DFT results

Y6C3Te2 (C2/m) was studied in r2SCAN meta-GGA, where its unscreened plasma frequency equals 1.99 eV, its rms band velocity at the Fermi level equals 3.47 ×10⁵ m/s, its electrical resistivity times electron MFP equals 46.5 ×10⁻¹⁶ Ω m², its smallest principal plasma frequency equals 1.21 eV, its highest plasma frequency ωp in any direction equals 2.39 eV and its ρ0λ along the best axis equals 33.6 ×10⁻¹⁶ Ω m².
Within r2SCAN meta-GGA, silver arsenide (Pm3̄m) is found to have an unscreened plasma frequency of 7.04 eV, an rms band velocity at the Fermi level of 10.5 ×10⁵ m/s and an electrical resistivity times electron MFP of 10.7 ×10⁻¹⁶ Ω m².
La3 Rh3 Sn1 (Cmcm) was studied in r2SCAN meta-GGA, where its unscreened plasma frequency equals 2.91 eV, its rms band velocity at the Fermi level equals 2.99 ×10⁵ m/s, its electrical resistivity times electron MFP equals 19.5 ×10⁻¹⁶ Ω m², its smallest principal plasma frequency equals 2.30 eV, its highest plasma frequency ωp in any direction equals 3.59 eV and its ρ0λ along the best axis equals 14.3 ×10⁻¹⁶ Ω m².
Within r2SCAN meta-GGA, Ni5 V4 (I4/mmm) is found to have an unscreened plasma frequency of 2.50 eV, an rms band velocity at the Fermi level of 1.67 ×10⁵ m/s, an electrical resistivity times electron MFP of 14.4 ×10⁻¹⁶ Ω m², a smallest principal plasma frequency of 2.34 eV, a highest plasma frequency ωp in any direction of 2.79 eV and a ρ0λ along the best axis of 12.0 ×10⁻¹⁶ Ω m².
Ag1 La4 Ru1 (F4̄3m) was studied in r2SCAN meta-GGA, where its unscreened plasma frequency equals 1.24 eV, its rms band velocity at the Fermi level equals 1.35 ×10⁵ m/s and its electrical resistivity times electron MFP equals 46.2 ×10⁻¹⁶ Ω m².
Ge4 La3 Mg7 (C2/m) was studied in r2SCAN meta-GGA, where its unscreened plasma frequency equals 1.82 eV, its rms band velocity at the Fermi level equals 3.13 ×10⁵ m/s, its electrical resistivity times electron MFP equals 51.0 ×10⁻¹⁶ Ω m², its smallest principal plasma frequency equals 1.61 eV, its highest plasma frequency ωp in any direction equals 2.13 eV and its ρ0λ along the best axis equals 38.9 ×10⁻¹⁶ Ω m².
Within r2SCAN meta-GGA, Ca1 Ge2 Pt5 (Immm) is found to have an unscreened plasma frequency of 3.83 eV, an rms band velocity at the Fermi level of 5.59 ×10⁵ m/s, an electrical resistivity times electron MFP of 19.7 ×10⁻¹⁶ Ω m², a smallest principal plasma frequency of 3.16 eV, a highest plasma frequency ωp in any direction of 4.85 eV and a ρ0λ along the best axis of 12.1 ×10⁻¹⁶ Ω m².
Ti4Mn3Ru (Pmmm) was studied in r2SCAN meta-GGA, where its unscreened plasma frequency equals 4.31 eV, its rms band velocity at the Fermi level equals 3.97 ×10⁵ m/s, its electrical resistivity times electron MFP equals 11.6 ×10⁻¹⁶ Ω m², its smallest principal plasma frequency equals 3.45 eV, its highest plasma frequency ωp in any direction equals 5.06 eV and its ρ0λ along the best axis equals 7.90 ×10⁻¹⁶ Ω m².
Within r2SCAN meta-GGA, As2 Er2 Ni1 (P6₃/mmc) is found to have an unscreened plasma frequency of 2.10 eV, an rms band velocity at the Fermi level of 3.99 ×10⁵ m/s, an electrical resistivity times electron MFP of 48.2 ×10⁻¹⁶ Ω m², a smallest principal plasma frequency of 1.69 eV, a highest plasma frequency ωp in any direction of 2.28 eV and a ρ0λ along the best axis of 42.9 ×10⁻¹⁶ Ω m².
Within r2SCAN meta-GGA, Fe5 Pt4 (I4/mmm) is found to have an unscreened plasma frequency of 5.09 eV, an rms band velocity at the Fermi level of 6.22 ×10⁵ m/s, an electrical resistivity times electron MFP of 14.5 ×10⁻¹⁶ Ω m², a smallest principal plasma frequency of 4.70 eV, a highest plasma frequency ωp in any direction of 5.27 eV and a ρ0λ along the best axis of 13.7 ×10⁻¹⁶ Ω m².
Within r2SCAN meta-GGA, Au1 Mg1 Zn1 (I4mm) is found to have an unscreened plasma frequency of 7.73 eV, an rms band velocity at the Fermi level of 12.2 ×10⁵ m/s, an electrical resistivity times electron MFP of 10.2 ×10⁻¹⁶ Ω m², a smallest principal plasma frequency of 7.60 eV, a highest plasma frequency ωp in any direction of 7.80 eV and a ρ0λ along the best axis of 10.1 ×10⁻¹⁶ Ω m².
Within r2SCAN meta-GGA, RuRh5Pt2 (I4/mmm) is found to have an unscreened plasma frequency of 6.88 eV, an rms band velocity at the Fermi level of 4.77 ×10⁵ m/s, an electrical resistivity times electron MFP of 5.34 ×10⁻¹⁶ Ω m², a smallest principal plasma frequency of 6.05 eV, a highest plasma frequency ωp in any direction of 7.26 eV and a ρ0λ along the best axis of 4.81 ×10⁻¹⁶ Ω m².
Ga1 In1 Rh4 Zn2 (P4/mmm) was studied in r2SCAN meta-GGA, where its unscreened plasma frequency equals 5.62 eV, its rms band velocity at the Fermi level equals 7.59 ×10⁵ m/s, its electrical resistivity times electron MFP equals 12.8 ×10⁻¹⁶ Ω m², its smallest principal plasma frequency equals 5.19 eV, its highest plasma frequency ωp in any direction equals 5.82 eV and its ρ0λ along the best axis equals 12.1 ×10⁻¹⁶ Ω m².
Within r2SCAN meta-GGA, Ni1 Pt5 V4 (P4/mmm) is found to have an unscreened plasma frequency of 4.01 eV, an rms band velocity at the Fermi level of 3.45 ×10⁵ m/s, an electrical resistivity times electron MFP of 11.6 ×10⁻¹⁶ Ω m², a smallest principal plasma frequency of 2.84 eV, a highest plasma frequency ωp in any direction of 4.48 eV and a ρ0λ along the best axis of 9.33 ×10⁻¹⁶ Ω m².
ScZn2Si2 (C2/m) was studied in r2SCAN meta-GGA, where its unscreened plasma frequency equals 5.04 eV, its rms band velocity at the Fermi level equals 8.26 ×10⁵ m/s, its electrical resistivity times electron MFP equals 17.4 ×10⁻¹⁶ Ω m², its smallest principal plasma frequency equals 3.22 eV, its highest plasma frequency ωp in any direction equals 7.23 eV and its ρ0λ along the best axis equals 9.40 ×10⁻¹⁶ Ω m².
Within r2SCAN meta-GGA, Mg3 Pt5 (Pbam) is found to have an unscreened plasma frequency of 4.14 eV, an rms band velocity at the Fermi level of 4.60 ×10⁵ m/s, an electrical resistivity times electron MFP of 14.6 ×10⁻¹⁶ Ω m², a smallest principal plasma frequency of 3.96 eV, a highest plasma frequency ωp in any direction of 4.39 eV and a ρ0λ along the best axis of 12.6 ×10⁻¹⁶ Ω m².
Cu2 Pt4 Rh3 (C2/m) was studied in r2SCAN meta-GGA, where its unscreened plasma frequency equals 3.68 eV, its rms band velocity at the Fermi level equals 2.52 ×10⁵ m/s, its electrical resistivity times electron MFP equals 10.7 ×10⁻¹⁶ Ω m², its smallest principal plasma frequency equals 2.75 eV, its highest plasma frequency ωp in any direction equals 4.30 eV and its ρ0λ along the best axis equals 8.80 ×10⁻¹⁶ Ω m².
Within r2SCAN meta-GGA, Ga1 Hf1 Pt4 Zn2 (P4/mmm) is found to have an unscreened plasma frequency of 5.91 eV, an rms band velocity at the Fermi level of 9.08 ×10⁵ m/s, an electrical resistivity times electron MFP of 13.1 ×10⁻¹⁶ Ω m², a smallest principal plasma frequency of 1.92 eV, a highest plasma frequency ωp in any direction of 7.11 eV and a ρ0λ along the best axis of 9.09 ×10⁻¹⁶ Ω m².
copper germanium telluride (Imm2) was studied in r2SCAN+rVV10, where its unscreened plasma frequency equals 1.49 eV, its rms band velocity at the Fermi level equals 3.74 ×10⁵ m/s, its electrical resistivity times electron MFP equals 92.2 ×10⁻¹⁶ Ω m², its smallest principal plasma frequency equals 1.17 eV, its highest plasma frequency ωp in any direction equals 1.84 eV and its ρ0λ along the best axis equals 66.9 ×10⁻¹⁶ Ω m².
Within r2SCAN meta-GGA, FePd3Au (C2/c) is found to have an unscreened plasma frequency of 4.70 eV, an rms band velocity at the Fermi level of 4.69 ×10⁵ m/s, an electrical resistivity times electron MFP of 13.6 ×10⁻¹⁶ Ω m², a smallest principal plasma frequency of 4.06 eV, a highest plasma frequency ωp in any direction of 5.13 eV and a ρ0λ along the best axis of 11.5 ×10⁻¹⁶ Ω m².
Mn1 Mo1 Ti1 W1 (F4̄3m) was studied in r2SCAN meta-GGA, where its unscreened plasma frequency equals 5.14 eV, its rms band velocity at the Fermi level equals 5.14 ×10⁵ m/s, its electrical resistivity times electron MFP equals 11.1 ×10⁻¹⁶ Ω m² and its current spin polarisation P equals -60 %.
As2 Rh1 Sc2 (P6₃/mmc) was studied in r2SCAN meta-GGA, where its unscreened plasma frequency equals 3.82 eV, its rms band velocity at the Fermi level equals 6.49 ×10⁵ m/s, its electrical resistivity times electron MFP equals 22.4 ×10⁻¹⁶ Ω m², its smallest principal plasma frequency equals 2.33 eV, its highest plasma frequency ωp in any direction equals 5.74 eV and its ρ0λ along the best axis equals 10.5 ×10⁻¹⁶ Ω m².
Within r2SCAN meta-GGA, Ir1 Ni2 V1 (I4̄m2) is found to have an unscreened plasma frequency of 4.25 eV, an rms band velocity at the Fermi level of 3.31 ×10⁵ m/s, an electrical resistivity times electron MFP of 10.4 ×10⁻¹⁶ Ω m², a smallest principal plasma frequency of 3.85 eV, a highest plasma frequency ωp in any direction of 4.94 eV and a ρ0λ along the best axis of 7.53 ×10⁻¹⁶ Ω m².
Within r2SCAN+rVV10, La4AuAsSe2 (P2/m) is found to have an unscreened plasma frequency of 2.16 eV, an rms band velocity at the Fermi level of 2.80 ×10⁵ m/s, an electrical resistivity times electron MFP of 31.8 ×10⁻¹⁶ Ω m², a smallest principal plasma frequency of 1.77 eV, a highest plasma frequency ωp in any direction of 2.44 eV and a ρ0λ along the best axis of 25.3 ×10⁻¹⁶ Ω m².
Within r2SCAN meta-GGA, Al4 Ir3 Pt1 Y2 (P4̄m2) is found to have an unscreened plasma frequency of 4.28 eV, an rms band velocity at the Fermi level of 5.34 ×10⁵ m/s, an electrical resistivity times electron MFP of 14.8 ×10⁻¹⁶ Ω m², a smallest principal plasma frequency of 3.84 eV, a highest plasma frequency ωp in any direction of 4.49 eV and a ρ0λ along the best axis of 12.7 ×10⁻¹⁶ Ω m².
Within r2SCAN meta-GGA, Ba2 In3 Mg5 (Ibam) is found to have an unscreened plasma frequency of 2.73 eV, an rms band velocity at the Fermi level of 3.83 ×10⁵ m/s, an electrical resistivity times electron MFP of 28.0 ×10⁻¹⁶ Ω m², a smallest principal plasma frequency of 2.25 eV, a highest plasma frequency ωp in any direction of 2.94 eV and a ρ0λ along the best axis of 24.3 ×10⁻¹⁶ Ω m².
Fe1 Mn1 Zn2 (I4/mmm) was studied in r2SCAN meta-GGA, where its unscreened plasma frequency equals 6.24 eV, its rms band velocity at the Fermi level equals 6.23 ×10⁵ m/s, its electrical resistivity times electron MFP equals 9.43 ×10⁻¹⁶ Ω m², its smallest principal plasma frequency equals 5.78 eV, its highest plasma frequency ωp in any direction equals 7.08 eV and its ρ0λ along the best axis equals 8.74 ×10⁻¹⁶ Ω m².
Ga3 La4 (R3̄m) was studied in r2SCAN meta-GGA, where its unscreened plasma frequency equals 2.55 eV, its rms band velocity at the Fermi level equals 2.56 ×10⁵ m/s, its electrical resistivity times electron MFP equals 20.7 ×10⁻¹⁶ Ω m², its smallest principal plasma frequency equals 2.42 eV, its highest plasma frequency ωp in any direction equals 2.62 eV and its ρ0λ along the best axis equals 20.1 ×10⁻¹⁶ Ω m².
Within r2SCAN meta-GGA, Pd7InSn2 (I4/mmm) is found to have an unscreened plasma frequency of 5.36 eV, an rms band velocity at the Fermi level of 7.79 ×10⁵ m/s, an electrical resistivity times electron MFP of 14.0 ×10⁻¹⁶ Ω m², a smallest principal plasma frequency of 4.93 eV, a highest plasma frequency ωp in any direction of 6.13 eV and a ρ0λ along the best axis of 10.9 ×10⁻¹⁶ Ω m².
Within r2SCAN+rVV10, Li1 Se6 Zr3 (P3̄m1) is found to have an unscreened plasma frequency of 2.50 eV, an rms band velocity at the Fermi level of 4.47 ×10⁵ m/s, an electrical resistivity times electron MFP of 36.0 ×10⁻¹⁶ Ω m², a smallest principal plasma frequency of 0.40 eV, a highest plasma frequency ωp in any direction of 3.05 eV and a ρ0λ along the best axis of 24.2 ×10⁻¹⁶ Ω m².
Mg1 Pd1 Sn1 (P6̄2m) was studied in r2SCAN meta-GGA, where its unscreened plasma frequency equals 5.03 eV, its rms band velocity at the Fermi level equals 7.99 ×10⁵ m/s, its electrical resistivity times electron MFP equals 16.5 ×10⁻¹⁶ Ω m², its smallest principal plasma frequency equals 4.68 eV, its highest plasma frequency ωp in any direction equals 5.68 eV and its ρ0λ along the best axis equals 12.4 ×10⁻¹⁶ Ω m².
Fe4 Hf1 Rh1 (F4̄3m) was studied in r2SCAN meta-GGA, where its unscreened plasma frequency equals 3.46 eV, its rms band velocity at the Fermi level equals 3.00 ×10⁵ m/s, its electrical resistivity times electron MFP equals 14.4 ×10⁻¹⁶ Ω m² and its current spin polarisation P equals 26 %.